First-principles data

MoCr2Si6 (space group C222), +0.5% (010) biaxial strain by PBEsol => longest distance from Cr to its first shell of neighbours 2.602 Å, strain normal to the (010) plane -0.224 %